Relaxed structures from a DFT study of an N vacancy near the interface of amorphous Al2O3 on amorphous Si3N4

They can include metastable forms and reference structures, such as a clean host or a free molecule. Learned potentials proposed many of the starting structures, and made any amorphous part.

A periodic cell (Al52N71O78Si54, charge +1), relaxed in HSE06:
255
Lattice="11 0 0 0 11 0 0 0 22.616" pbc="T T T"
Al 5.181 6.496 0.023
Al 8.478 5.479 0.057
Si 5.778 1.137 0.244
N 6.559 2.671 0.208
O 0.125 4.812 0.219
N 10.732 1.962 0.415
N 4.447 4.781 0.417
O 0.093 7.58 0.476
N 0.101 10.252 0.482
Si 5.929 4.128 0.827
Si 10.127 8.899 0.757
Al 1.979 9.853 0.814
N 2.215 3.319 0.899
Al 8.811 2.374 0.981
O 8.584 0.584 1.101
Si 3.132 1.81 1.109
N 1.966 0.62 1.342
Si 3.069 4.741 1.448
N 6.925 9.179 1.378
Si 0.299 0.683 1.537
Si 3.089 7.12 1.472
N 6.025 0.587 1.825
N 8.743 6.033 1.764
Si 7.474 10.744 1.992
N 4.804 6.954 2.091
N 2.358 8.548 2.104
N 9.558 8.924 2.329
N 6.43 4.585 2.394
Si 5.828 8.396 2.458
N 4.027 1.926 2.569
N 8.847 3.138 2.698
Si 8.141 4.701 2.745
Si 8.585 7.515 2.67
N 4.74 9.569 3.045
Si 4.82 0.4 3.06
N 3.655 4.554 3.111
N 10.916 0.328 3.166
Si 5.143 5.454 3.187
N 7.007 7.559 3.346
Si 3.122 9.264 3.471
Si 9.697 10.122 3.614
N 8.089 10.778 3.63
Si 3.372 2.963 3.769
N 2.851 10.957 3.89
N 1.682 2.534 3.995
Si 1.329 0.862 4.073
N 0.333 4.984 4.179
N 9.205 7.155 4.193
Si 8.874 3.068 4.462
N 8.424 4.892 4.51
N 5.59 0.677 4.552
Si 7.299 6.528 4.706
N 5.727 5.721 4.779
Si 10.076 5.81 4.767
Si 7.206 0.428 4.971
Si 0.707 3.605 4.996
N 2.748 8.801 5.13
N 10.039 9.481 5.172
N 7.687 2.155 5.295
N 4.037 2.78 5.372
N 10.253 2.788 5.508
Si 2.731 10.497 5.602
N 1.177 0.235 5.684
Si 9.258 8.017 5.738
Si 4.9 1.378 5.911
N 7.562 7.487 6.078
N 10.234 6.71 6.252
Si 5.224 5.546 6.406
N 7.212 10.318 6.351
Si 10.892 10.408 6.354
N 1.51 3.737 6.525
Si 2.949 7.833 6.496
N 3.821 0.274 6.632
Si 3.182 3.445 6.71
N 4.627 7.249 6.727
Si 7.189 2.895 6.806
N 9.764 0.503 7.047
N 3.809 4.962 7.046
Si 7.136 8.703 7.126
N 6.055 1.633 7.187
Si 10.056 2.166 7.179
N 6.291 4.372 7.239
N 1.851 6.726 7.241
Si 8.386 10.703 7.538
Si 0.177 6.506 7.592
N 8.809 8.986 7.63
N 0.457 9.414 7.622
N 8.632 2.868 7.818
N 3.189 8.984 7.843
N 3.502 2.52 8.133
Si 0.891 3.923 8.147
Si 3.533 0.828 8.23
Si 2.952 5.831 8.242
Si 4.553 8.003 8.247
N 0.266 2.379 8.482
N 10.706 5.068 8.48
N 6.164 8.464 8.586
Si 10.174 8.856 8.622
Si 1.83 9.65 8.636
N 2.05 0.317 8.826
Si 6.272 1.107 8.824
N 7.631 0.039 9.047
Si 6.046 4.06 9.013
N 10.682 7.365 8.989
N 2.165 4.595 9.076
N 4.778 0.47 9.381
N 3.83 6.883 9.391
Si 8.297 3.24 9.474
N 6.709 2.548 9.565
Si 3.273 3.422 9.599
N 7.515 4.81 9.561
Si 1.191 1.53 9.689
N 4.679 4.307 9.987
Si 10.596 6.024 9.96
N 9.918 9.793 9.968
Si 6.184 8.442 10.313
N 1.611 9.144 10.265
Si 8.391 10.326 10.442
N 2.346 2.441 10.636
Al 3.069 8.113 10.697
N 9.349 3.054 10.819
O 6.31 6.749 10.829
Si 7.673 5.734 10.883
O 9.229 6.158 10.929
N 4.698 9.101 10.881
N 0.281 0.825 10.986
Al 4.577 5.803 11.023
Si 0.307 10.036 10.955
Si 4.591 10.848 10.953
O 0.737 5.914 11.066
N 7.474 9.055 11.2
Si 9.848 1.593 11.577
N 8.681 0.399 11.709
O 3.439 6.894 11.935
O 3.27 0.099 11.954
N 5.685 0.435 12.131
Al 2.658 1.757 12.316
Al 9.248 4.017 12.403
O 7.669 4.963 12.41
O 0.001 9.541 12.418
O 4.981 5.157 12.761
Al 0.974 5.8 12.759
Al 7.35 0.305 12.905
Al 7.29 8.478 12.969
O 3.998 2.762 13.068
O 9.825 2.328 13.185
O 2.01 4.441 13.344
O 10.587 4.713 13.253
Al 5.351 1.757 13.437
Al 4.309 7.269 13.447
Al 4.717 10.248 13.393
O 6.162 7.245 13.453
O 1.433 1.712 13.72
O 1.193 7.187 13.706
Al 9.919 9.766 13.676
Al 6.497 5.488 13.765
O 8.869 8.305 13.783
O 7.083 1.776 13.937
Al 0.65 3.374 13.905
Al 3.711 4.399 13.915
O 3.932 8.86 13.943
O 6.619 9.853 13.907
O 8.741 10.92 14.293
O 4.478 0.595 14.493
O 3.843 6.158 14.732
Al 8.79 1.709 14.844
O 0.263 9.908 14.863
O 7.899 5.95 14.988
Al 0.887 8.251 14.953
Al 0.99 0.566 15.068
O 5.965 4.27 15.097
Al 8.811 7.418 15.342
O 8.766 3.412 15.48
O 3.428 3.65 15.631
Al 7.473 10.25 15.577
O 0.59 3.582 15.688
O 10.501 1.299 15.762
O 10.528 7.4 15.871
O 2.328 0.144 16.124
Al 7.472 4.552 16.104
Al 4.27 0.273 16.212
Al 3.12 6.799 16.16
O 2.159 8.289 16.181
O 8.116 8.734 16.354
O 6.04 10.716 16.444
O 8.172 0.87 16.473
Al 4.99 3.459 16.497
O 1.824 5.666 16.536
Al 10.096 3.505 16.621
Al 2.037 3.92 16.672
O 4.873 1.765 16.931
Al 0.245 6.284 17.014
Al 2.334 9.723 17.25
Al 6.611 1.321 17.321
O 6.795 3.234 17.338
O 9.823 5.195 17.254
Al 9.87 0.811 17.396
O 6.931 5.72 17.415
O 4.188 6.886 17.53
O 3.982 10.117 17.597
O 9.579 2.515 17.992
O 4.527 4.192 18.047
Al 5.905 7.01 18.006
O 9.516 10.18 18.13
O 1.504 3.439 18.311
O 6.37 8.647 18.283
Al 8.177 8.944 18.264
O 0.433 0.824 18.405
O 1.331 9.303 18.59
O 0.716 6.477 18.663
Al 5.386 10.1 18.678
Al 6.293 4.511 18.752
O 6.691 0.382 18.877
Al 9.251 5.677 18.956
O 8.873 7.393 19.004
Al 3.82 6.211 19.222
Al 10.968 10.295 19.32
Al 1.475 1.908 19.442
O 5.559 6.121 19.507
Al 9.2 3.178 19.555
Al 4.03 3.378 19.611
O 7.956 4.533 19.558
O 3.258 1.799 19.71
O 10.357 4.505 19.719
Al 1.278 7.809 19.722
Al 1.151 4.773 19.787
O 2.984 4.833 19.917
O 3.097 7.675 19.912
O 5.713 3.468 20.153
O 7.912 9.403 20.2
O 4.483 10.108 20.207
Al 7.87 0.288 20.337
O 8.123 2.093 20.386
O 10.861 8.742 20.378
O 9.756 0.213 20.511
O 1.381 0.519 20.715
Al 9.216 8.182 20.656
O 1.05 3.176 20.924
Al 3.31 0.329 21.005
O 1.085 6.308 20.978
Al 7.162 3.362 21.214
Al 3.984 8.614 21.212
O 9.464 6.42 21.48
Al 10.922 0.526 21.732
O 5.712 8.055 21.748
O 6.692 0.08 21.803
O 2.85 9.76 21.943
Si 0.019 6.273 22.154
Al 7.004 9.256 22.16
O 8.702 3.775 22.304
O 8.858 8.752 22.326
N 4.134 1.25 22.426
O 6.713 5.378 22.38
O 3.526 7.323 22.496
Si 0.791 3.317 22.582

A periodic cell (Al52N71O78Si54, net moment 1 μB), relaxed in HSE06:
255
Lattice="11 0 0 0 11 0 0 0 22.616" pbc="T T T"
Si 0.492 5.976 0.074
Si 5.866 1.155 0.219
N 6.638 2.7 0.209
N 4.532 4.858 0.278
N 10.77 1.95 0.419
N 0.11 10.252 0.446
O 0.19 7.592 0.493
Si 10.183 8.858 0.725
N 2.327 3.201 0.781
Si 6.021 4.213 0.753
Al 1.966 9.859 0.751
Al 8.856 2.383 0.961
O 8.63 0.578 1.106
Si 3.189 1.712 1.071
O 2.182 5.95 1.164
N 1.986 0.586 1.327
Si 3.183 4.57 1.281
Si 3.248 7.286 1.389
N 6.928 9.141 1.381
Si 0.316 0.666 1.512
N 8.735 6.071 1.71
N 6.098 0.596 1.803
N 2.42 8.618 2.032
Si 7.522 10.717 1.978
N 6.425 4.665 2.342
N 9.55 8.953 2.288
N 4.649 6.991 2.353
Si 5.809 8.368 2.478
N 4.048 1.871 2.551
Si 8.574 7.537 2.628
N 8.841 3.172 2.678
Si 8.138 4.745 2.679
Si 4.907 0.405 3.024
N 3.67 4.495 2.967
N 4.773 9.608 3.043
N 10.924 0.325 3.146
Si 5.106 5.473 3.169
N 7.007 7.53 3.342
Si 3.148 9.293 3.442
Si 9.713 10.12 3.59
N 8.103 10.772 3.63
Si 3.366 2.934 3.713
N 2.817 10.952 3.89
N 1.675 2.53 3.963
Si 1.319 0.855 4.061
N 0.332 4.981 4.142
N 9.259 7.188 4.135
Si 8.858 3.103 4.434
N 5.611 0.695 4.541
N 8.415 4.932 4.469
Si 10.085 5.831 4.718
Si 7.277 6.489 4.693
N 5.714 5.669 4.777
Si 7.222 0.433 4.962
Si 0.7 3.605 4.965
N 2.757 8.804 5.109
N 10.046 9.49 5.161
N 7.685 2.179 5.285
N 4.026 2.789 5.335
N 10.239 2.807 5.488
Si 2.715 10.502 5.583
N 1.165 0.257 5.69
Si 9.27 8.011 5.678
Si 4.894 1.386 5.886
N 7.575 7.478 6.047
N 10.237 6.71 6.222
N 7.207 10.314 6.338
Si 10.883 10.419 6.349
Si 5.215 5.541 6.401
N 1.501 3.744 6.498
Si 2.953 7.841 6.477
N 3.813 0.283 6.611
Si 3.171 3.449 6.681
N 4.626 7.247 6.723
Si 7.181 2.904 6.798
N 9.746 0.511 7.036
N 3.797 4.963 7.034
Si 7.146 8.688 7.105
N 6.046 1.641 7.172
Si 10.042 2.176 7.157
N 6.283 4.379 7.248
N 1.846 6.738 7.226
Si 8.373 10.698 7.527
Si 0.169 6.512 7.571
N 8.8 8.989 7.631
N 0.449 9.427 7.62
N 8.624 2.881 7.811
N 3.187 8.987 7.836
N 3.491 2.529 8.114
Si 0.882 3.93 8.122
Si 3.527 0.836 8.209
Si 2.942 5.84 8.228
Si 4.55 8.004 8.244
N 0.26 2.386 8.459
N 10.696 5.075 8.462
N 6.168 8.451 8.578
Si 10.165 8.859 8.613
Si 1.826 9.655 8.629
N 2.049 0.323 8.816
Si 6.264 1.113 8.809
N 7.613 0.036 9.031
Si 6.034 4.065 9.018
N 10.68 7.367 8.975
N 2.153 4.603 9.058
N 4.77 0.482 9.366
N 3.819 6.886 9.388
Si 8.289 3.252 9.468
N 6.703 2.551 9.556
Si 3.261 3.431 9.582
N 7.496 4.816 9.577
Si 1.185 1.541 9.669
Si 10.585 6.026 9.948
N 4.667 4.309 9.995
N 9.907 9.792 9.963
Si 6.182 8.448 10.309
N 1.602 9.152 10.263
Si 8.379 10.335 10.427
N 2.335 2.454 10.622
Al 3.063 8.12 10.7
N 9.348 3.083 10.809
O 6.297 6.756 10.844
Si 7.661 5.743 10.898
O 9.215 6.176 10.918
N 4.691 9.11 10.859
Si 0.294 10.053 10.946
Si 4.578 10.857 10.938
N 0.267 0.84 10.96
Al 4.565 5.809 11.031
O 0.715 5.907 11.066
N 7.471 9.059 11.206
Si 9.837 1.609 11.552
N 8.644 0.449 11.653
O 3.253 0.118 11.921
O 3.433 6.9 11.942
N 5.676 0.433 12.119
Al 2.65 1.767 12.304
Al 9.231 4.018 12.407
O 7.664 4.985 12.438
O 10.976 9.595 12.416
O 4.96 5.177 12.805
Al 0.941 5.801 12.765
Al 7.354 0.307 12.88
Al 7.303 8.466 12.981
O 3.989 2.768 13.086
O 9.818 2.334 13.169
O 10.565 4.713 13.258
Al 5.343 1.748 13.431
O 1.986 4.443 13.352
Al 4.742 10.232 13.382
Al 4.301 7.249 13.473
O 6.165 7.243 13.477
O 1.428 1.705 13.704
O 1.132 7.195 13.705
Al 9.937 9.719 13.718
Al 6.491 5.495 13.82
O 8.877 8.267 13.809
O 7.079 1.774 13.919
Al 0.622 3.361 13.908
Al 3.679 4.406 13.938
O 3.93 8.857 13.909
O 6.617 9.852 13.892
O 8.744 10.908 14.239
O 4.481 0.575 14.479
Al 8.799 1.709 14.832
O 3.817 6.168 14.785
O 0.281 9.856 14.885
Al 0.998 0.531 15.045
Al 0.887 8.192 15.023
O 7.86 5.974 15.091
O 5.961 4.284 15.157
Al 8.818 7.423 15.409
O 8.747 3.419 15.484
Al 7.468 10.264 15.552
O 10.499 1.248 15.704
O 0.55 3.559 15.682
O 3.391 3.682 15.659
O 10.529 7.393 15.957
O 2.335 0.123 16.104
Al 4.258 0.251 16.198
Al 7.471 4.571 16.186
Al 3.1 6.756 16.249
O 2.202 8.277 16.198
O 8.105 8.777 16.332
O 8.163 0.86 16.419
O 6.031 10.679 16.448
Al 4.953 3.458 16.5
Al 10.065 3.567 16.644
O 1.744 5.678 16.578
Al 1.971 3.928 16.68
O 4.889 1.755 16.874
Al 0.163 6.286 17.184
Al 6.619 1.293 17.287
O 6.829 3.179 17.348
O 9.774 5.183 17.327
Al 2.323 9.716 17.268
Al 9.912 0.802 17.356
O 6.79 5.665 17.581
O 3.977 10.112 17.594
O 4.138 6.809 17.668
O 9.591 2.482 17.961
O 4.564 4.137 18.097
O 9.539 10.202 18.084
Al 8.198 8.957 18.222
O 1.502 3.409 18.297
Al 5.834 6.959 18.251
O 6.358 8.597 18.313
O 0.481 0.797 18.351
O 1.318 9.258 18.59
Al 5.413 10.095 18.638
Al 6.318 4.292 18.735
O 6.712 0.381 18.844
O 0.826 6.426 18.793
O 8.983 7.454 18.79
Al 3.632 6.224 19.312
Al 10.98 10.291 19.297
Al 1.485 1.895 19.411
Al 9.162 5.772 19.356
Al 9.219 3.146 19.522
O 7.914 4.454 19.594
O 3.274 1.781 19.698
Al 4.026 3.362 19.661
O 10.331 4.478 19.752
Al 1.095 4.766 19.911
O 5.339 6.188 19.865
Al 1.24 7.804 19.85
O 2.944 4.775 19.972
O 3.035 7.713 20.01
O 7.977 9.436 20.125
O 5.71 3.434 20.202
O 4.51 10.14 20.163
Al 7.908 0.299 20.312
O 8.134 2.098 20.392
O 10.854 8.773 20.401
O 9.794 0.256 20.465
Al 9.206 8.184 20.603
O 1.407 0.49 20.681
O 1.035 3.098 20.875
Al 3.335 0.337 20.971
O 8.995 6.468 21.035
Al 7.254 3.455 21.232
O 1.063 6.194 21.162
Al 4.07 8.688 21.189
O 5.858 8.102 21.545
Al 10.95 0.542 21.705
O 6.767 0.072 21.796
Al 5.324 6.33 21.849
O 2.89 9.772 21.918
O 6.85 5.265 22.214
Al 7.08 9.24 22.166
O 8.863 3.781 22.311
O 8.898 8.736 22.307
N 4.216 1.202 22.401
O 3.806 7.382 22.464
Si 0.823 3.337 22.557
Al 8.808 5.543 22.552

A periodic cell (Al52N71O78Si54, net moment 1 μB), relaxed in HSE06:
255
Lattice="11 0 0 0 11 0 0 0 22.616" pbc="T T T"
Si 0.933 6.358 0.093
Si 5.85 1.153 0.238
N 6.669 2.679 0.229
N 4.553 4.791 0.249
O 0.255 4.847 0.302
N 10.763 1.966 0.431
O 10.871 7.539 0.438
N 0.12 10.253 0.451
Si 10.084 8.939 0.705
N 2.308 3.28 0.844
Si 6.029 4.19 0.766
Al 1.993 9.848 0.794
Al 8.805 2.381 0.963
O 8.609 0.573 1.112
Si 3.18 1.766 1.09
N 1.988 0.606 1.324
Si 3.224 4.668 1.339
Si 3.179 7.087 1.356
N 6.907 9.13 1.4
Si 0.319 0.675 1.518
N 8.758 6.051 1.68
N 6.066 0.57 1.813
N 2.414 8.521 2.02
Si 7.503 10.707 1.994
N 6.44 4.651 2.348
N 4.676 6.967 2.34
N 9.496 8.994 2.273
Si 5.816 8.325 2.49
N 4.046 1.869 2.566
Si 8.615 7.51 2.621
N 8.842 3.167 2.684
Si 8.153 4.744 2.672
Si 4.866 0.368 3.042
N 3.703 4.484 3.023
N 10.928 0.323 3.146
N 4.776 9.561 3.063
Si 5.124 5.472 3.18
N 7.051 7.484 3.344
Si 3.151 9.21 3.43
Si 9.7 10.137 3.591
N 8.096 10.79 3.639
Si 3.381 2.925 3.735
N 2.836 10.904 3.866
N 1.692 2.501 3.98
Si 1.341 0.828 4.053
N 0.365 4.943 4.13
N 9.412 7.205 4.067
Si 8.858 3.105 4.439
N 5.602 0.679 4.545
N 8.431 4.96 4.455
Si 10.137 5.824 4.692
Si 7.256 6.45 4.708
N 5.717 5.647 4.797
Si 7.214 0.435 4.971
Si 0.711 3.575 4.974
N 2.755 8.765 5.109
N 10.044 9.499 5.157
N 7.676 2.188 5.287
N 4.033 2.775 5.357
N 10.235 2.802 5.495
Si 9.319 7.985 5.612
Si 2.731 10.465 5.571
N 1.183 0.223 5.675
Si 4.895 1.369 5.896
N 7.626 7.476 6.011
N 10.261 6.691 6.208
N 7.216 10.309 6.34
Si 5.209 5.52 6.418
Si 10.89 10.411 6.35
N 1.502 3.722 6.511
Si 2.954 7.814 6.483
N 3.814 0.261 6.61
Si 3.172 3.43 6.696
N 4.63 7.225 6.723
Si 7.179 2.896 6.808
N 9.756 0.504 7.04
N 3.794 4.944 7.051
Si 7.181 8.674 7.09
N 6.05 1.628 7.178
Si 10.042 2.169 7.166
N 1.85 6.718 7.238
N 6.285 4.371 7.262
Si 8.38 10.693 7.535
Si 0.17 6.497 7.572
N 0.455 9.412 7.617
N 8.799 8.993 7.655
N 8.623 2.869 7.82
N 3.193 8.969 7.834
N 3.494 2.51 8.124
Si 0.883 3.917 8.134
Si 3.528 0.816 8.209
Si 2.943 5.824 8.244
Si 4.561 7.989 8.24
N 0.259 2.373 8.471
N 10.698 5.063 8.467
N 6.184 8.429 8.561
Si 10.17 8.852 8.613
Si 1.831 9.638 8.627
N 2.049 0.307 8.817
Si 6.267 1.102 8.815
N 7.622 0.038 9.04
Si 6.038 4.054 9.031
N 10.678 7.356 8.97
N 2.154 4.586 9.072
N 4.773 0.465 9.364
N 3.829 6.873 9.39
Si 8.29 3.237 9.478
N 6.702 2.54 9.565
Si 3.265 3.414 9.591
N 7.502 4.802 9.587
Si 1.189 1.525 9.676
N 4.668 4.297 10.003
Si 10.588 6.021 9.95
N 9.921 9.785 9.965
Si 6.195 8.435 10.295
N 1.611 9.137 10.261
Si 8.39 10.323 10.428
N 2.341 2.436 10.629
Al 3.074 8.11 10.696
N 9.349 3.066 10.818
O 6.304 6.745 10.842
N 4.704 9.098 10.849
Si 7.669 5.734 10.903
O 9.22 6.171 10.921
Si 0.305 10.038 10.949
Si 4.586 10.844 10.936
N 0.277 0.826 10.971
Al 4.573 5.8 11.037
O 0.72 5.907 11.068
N 7.48 9.047 11.196
Si 9.845 1.595 11.561
N 8.66 0.425 11.666
O 3.264 0.101 11.929
O 3.44 6.894 11.943
N 5.68 0.433 12.114
Al 2.657 1.754 12.31
Al 9.236 4.003 12.417
O 7.672 4.978 12.443
O 10.988 9.571 12.418
O 4.97 5.169 12.805
Al 0.947 5.8 12.766
Al 7.356 0.306 12.88
Al 7.303 8.466 12.974
O 3.991 2.767 13.087
O 9.819 2.322 13.175
O 10.574 4.703 13.258
Al 5.347 1.75 13.427
O 1.995 4.445 13.354
Al 4.739 10.236 13.38
O 6.167 7.242 13.472
Al 4.307 7.253 13.47
O 1.434 1.705 13.706
O 1.143 7.19 13.711
Al 9.936 9.727 13.708
Al 6.496 5.495 13.82
O 8.876 8.275 13.804
O 7.081 1.776 13.913
Al 0.64 3.363 13.914
Al 3.688 4.407 13.942
O 3.933 8.858 13.909
O 6.62 9.853 13.885
O 8.745 10.911 14.248
O 4.478 0.581 14.474
Al 8.799 1.713 14.83
O 3.824 6.169 14.779
O 0.283 9.867 14.877
Al 0.999 0.537 15.047
Al 0.89 8.204 15.014
O 7.862 5.98 15.087
O 5.964 4.29 15.16
Al 8.815 7.432 15.401
O 8.745 3.425 15.471
Al 7.472 10.271 15.549
O 10.503 1.258 15.708
O 0.562 3.557 15.69
O 3.394 3.69 15.668
O 10.527 7.408 15.945
O 2.337 0.134 16.106
Al 4.266 0.263 16.196
Al 7.476 4.581 16.188
Al 3.1 6.763 16.237
O 2.204 8.285 16.195
O 8.103 8.781 16.332
O 8.165 0.876 16.423
O 6.034 10.699 16.429
Al 4.957 3.473 16.508
Al 10.064 3.577 16.627
O 1.746 5.683 16.566
Al 1.977 3.936 16.694
O 4.889 1.77 16.872
Al 0.158 6.286 17.155
Al 6.615 1.304 17.285
O 9.772 5.19 17.302
Al 2.334 9.727 17.26
Al 9.909 0.827 17.356
O 6.83 3.194 17.356
O 6.793 5.676 17.572
O 4.145 6.813 17.65
O 3.982 10.13 17.598
O 9.589 2.507 17.954
O 4.562 4.149 18.107
O 9.547 10.217 18.059
Al 5.839 6.973 18.232
Al 8.191 8.972 18.216
O 1.502 3.443 18.327
O 6.343 8.614 18.299
O 0.47 0.838 18.385
O 1.31 9.298 18.576
Al 6.317 4.319 18.742
Al 5.402 10.106 18.663
O 6.689 0.401 18.844
O 0.812 6.454 18.76
O 8.955 7.456 18.814
Al 3.646 6.254 19.302
Al 10.953 10.309 19.281
Al 1.488 1.929 19.439
Al 9.168 5.795 19.395
Al 9.214 3.172 19.512
O 7.917 4.481 19.605
O 3.272 1.815 19.718
Al 4.026 3.392 19.679
O 10.339 4.498 19.753
Al 1.244 7.845 19.804
Al 1.099 4.819 19.898
O 5.354 6.191 19.85
O 2.946 4.817 19.98
O 3.054 7.765 19.955
O 7.982 9.465 20.054
O 5.714 3.448 20.209
O 4.5 10.159 20.186
Al 7.897 0.303 20.302
O 8.13 2.103 20.366
O 10.843 8.8 20.381
O 9.793 0.27 20.475
Al 9.191 8.215 20.6
O 1.423 0.549 20.723
O 1.046 3.191 20.948
Al 3.333 0.356 20.998
O 1.108 6.355 21.086
O 9.053 6.486 21.087
Al 7.249 3.434 21.229
Al 4.058 8.678 21.197
O 5.844 8.108 21.543
Al 10.952 0.548 21.712
O 6.743 0.076 21.794
Al 5.309 6.311 21.852
O 2.895 9.768 21.945
O 6.85 5.268 22.215
Al 7.016 9.263 22.2
O 8.838 3.779 22.289
O 8.827 8.856 22.261
N 4.202 1.248 22.415
O 3.804 7.299 22.424
Al 8.716 5.529 22.54
Si 0.824 3.32 22.61
